Calculated properties

compound, case, functional, remark, "binding energy (positive if bound) relative to 2 separate atoms of interstitial H 5.0 Å into the amorphous SiO2, Fermi level at the VBM of amorphous InGaZnO4 [eV]"
O vacancy decorated with 2 H near the interface of amorphous SiO2 on amorphous InGaZnO4 (model no. 2), "z = 0.5 Å into amorphous SiO2, with z = 0 at interface 2", r2SCAN, one site in one model; includes a wider rearrangement of the stack; the passivant doesn't stay bonded at the defect; not checked against measurements, 0.80